{"formula": "MgAu(CN)3", "sg": "P2_1/m", "xc": "r2SCAN", "calculated minimum direct band gap [eV]": 2.11}